Calculated properties

1. Pd6InGe in I4/mmm, on the lattice of Au6InGe: r2SCAN ⟨d_NN⟩ 2.731 Å, mean distance between the palladium site and the 10 closest atoms 2.905 Å
2. PtMo₂Si₂ in No. 12, on the lattice of CoMo2Si2: r2SCAN ⟨d_NN⟩ 2.314 Å, mean distance between the platinum site and the 4 closest atoms 2.287 Å
3. Y₆C₂N in No. 12, +3% biaxial strain in the (010) plane, other dimensions held: r2SCAN ⟨d_NN⟩ 2.483 Å, shortest Y–X distance (X in the first shell) 2.474 Å, largest Y–ligand distance in the first coordination shell 2.589 Å
4. YPt7 in Fm-3m, on the lattice of ScPt7: r2SCAN ⟨d_NN⟩ 2.804 Å, mean distance between the yttrium site and the 12 closest atoms 2.804 Å
5. Ca₄ZnPb₂ in No. 166, on the lattice of Ca4HgPb2: PBEsol ⟨d_NN⟩ 3.250 Å, mean distance between the zinc site and the 8 closest atoms 3.261 Å
6. RuAgF6 in R-3, +2.4% uniaxial strain along [0001], other dimensions held: HSE06 ⟨d_NN⟩ 1.939 Å, shortest F–X distance (X in the first shell) 1.863 Å, largest F–ligand distance in the first coordination shell 1.863 Å
7. MgC12, sheet: r2SCAN ⟨d_NN⟩ 1.504 Å, thickness between the outermost atoms 3.723 Å, a-axis length 4.312 Å
8. Ga2TeSe in P63mc, +1.6% biaxial strain in the (0001) plane, other dimensions held: r²SCAN+D3(BJ) ⟨d_NN⟩ 2.508 Å, shortest Te–X distance (X in the first shell) 2.637 Å, largest Te–ligand distance in the first coordination shell 2.637 Å
9. Ti6Fe2Co3Ir in I4mm, -4.5% biaxial strain in the (110) plane, other dimensions held: PBEsol ⟨d_NN⟩ 2.473 Å, shortest Ir–X distance (X in the first shell) 2.528 Å, largest Ir–ligand distance in the first coordination shell 2.538 Å
10. NaMg₂AlSeS₃ in No. 8, +2% biaxial strain in the (010) plane, other dimensions held: HSE06 ⟨d_NN⟩ 2.402 Å, shortest Se–X distance (X in the first shell) 2.401 Å, largest Se–ligand distance in the first coordination shell 2.857 Å
11. MnSnGe in No. 107, spins 90° spiral: PBEsol ⟨d_NN⟩ 2.619 Å
12. LuF₃ in No. 221, +2.4% uniaxial strain along [001], other dimensions held: PBEsol ⟨d_NN⟩ 2.146 Å, shortest F–X distance (X in the first shell) 2.133 Å, largest F–ligand distance in the first coordination shell 2.184 Å